According to HSE06, NiTeO (P4/nmm) (remark: doubtful: it relaxed to a cell whose proportions differ from the given one's by over 8%) has a N(E) within ~0.4 eV of EF of 0.093 states/eV per atom.
At the r2SCAN level, Sr₂CaIn₃Bi₆ (#12) (+4.5% [001]/[010] shear strain) shows a N(E) within ~0.4 eV of EF of 0.430 states/eV per atom, a ΔE vs. the undeformed cell of 2.261 meV per atom and a stress in shear of 0.524 GPa.